DFT results

When Ge3Si2C (space group No. 156) is calculated with PBE, the density of electronic states g(E) within roughly 0.4 eV on either side of the Fermi level is 0.104 states/eV per atom.

We ran LDA on the (110) surface plane of B1 cadmium(II) sulfide (13.4 Å film) (remark: doubtful: it includes the strain energy of another functional's geometry) and found that its surface energy per unit area is 0.84 J/m2.

We ran PBEsol on the (11-20) surface plane of Zr2InC MAX phase (8.3 Å film) and found that its average distance from each atom to its closest neighbor is 2.407 angstrom, its slab thickness d between the centres of the outermost atoms is 6.533 angstrom and its smallest interatomic separation is 2.149 angstrom.

When phosphorus on the selenium site (P_Se) (site 2 of 3) in hafnium zirconium selenide (Hf2ZrSe6) (space group No. 164) (4.17% P) is calculated with LDA (remark: doubtful), the total spin magnetic moment of the cell is 0.007 μ_B and the max. atomic spin moment ms is 0.001 μ_B.

When a 2D sheet of H2ZnO2 (space group No. 164) (3 layers) is calculated with HSE06@PBE, the valence band maximum below the vacuum level is 5.35 eV.

We ran HSEsol on the (11-20) surface of HgZnTe2 (space group P3m1) (9.0 Å film) and found that its theoretical band-gap energy is 1.83 eV.

We ran r2SCAN on aluminum on the germanium site (Al_Ge) (next to 6 Co and 3 Ti) in Ti3Co3Ge2Si (space group No. 143) (1 in 6) and found that its ΔE_sub is 0.33 eV.

We ran optB86b-vdW on the (11-20) surface plane of calcium beryllium arsenide (CaBe2As2) (space group No. 164) (11.4 Å film) (remark: doubtful: it includes the strain energy of another functional's geometry) and found that its surface energy per unit area is 0.87 J/m2.

We ran r2SCAN on a neutral boron interstitial (B_i) in Zr-Ga compound ZrGa3 (space group No. 12) (32-atom cell, Zr-rich) (remark: doubtful: it includes the strain energy of another functional's geometry) and found that its formation enthalpy is 2.07 eV.

We ran r2SCAN on TiNbGeSi3 (space group No. 5) and found that its atomic volume is 14.7 Å^3/atom.

When neutral germanium on the silicon site (Ge_Si) (site 4 of 5) in Ta2W2Ge3Si5 (space group No. 6) (24-atom cell, from the pure elements) is calculated with r2SCAN, the formation enthalpy is 0.48 eV.

We ran r2SCAN on hafnium titanium selenide (HfTiSe4) (space group No. 164) and found that its density of electronic states g(E) within roughly 0.4 eV on either side of the Fermi level is 0.168 states/eV per atom.